Within harmonic transition-state theory on r2SCAN+rVV10//rev-vdW-DF2, the reaction Cu(hfac)* + O* → Cu* + CF3C(O)2CHC(CF3)O* on Cu(111) (hfac: hexafluoroacetylacetonate) (remark: the same calculation in rev-vdW-DF2 missed its lab check on barriers; the saddle is only one stage's, and another may be higher; DFT didn't follow the whole path) is found to have a log10 of the forward rate constant in s⁻¹ at 200 °C, per site at unit coverages of 7.2, a log10 of the forward rate constant in s⁻¹ at 300 °C, per site at unit coverages of 7.9, a log10 of the forward rate constant in s⁻¹ at 400 °C, per site at unit coverages of 8.5 and a 300 °C reverse rate constant per site at unit coverages, log10(k/s⁻¹) of 11.7.
An interstitial Ni atom in GaN (orientation-averaged, defect charge +2, spin moment 2 μB, neglecting scattering by free electrons and holes) was studied in r2SCAN + T-matrix and Boltzmann transport (remark: this method missed its lab check on dopants that give free carriers; the defect's scattering is probably a little low; leaves out scattering by the defect's spin or reorientation), where its lattice thermal conductivity κL (300 K, 1e17 defects/cm³) equals 240 W/m·K, its lattice thermal conductivity at 300 K for a defect concentration of 1 × 10¹⁸ cm⁻³ equals 236 W/m·K, its lattice thermal conductivity at 300 K for a defect concentration of 1 × 10¹⁹ cm⁻³ equals 205 W/m·K, its lattice heat conductivity for 1 × 10²⁰ defects per cubic centimetre at 300 K equals 119 W/m·K and its 300 K lattice thermal conductivity at a defect density of 1E21 cm-3 equals 48.5 W/m·K.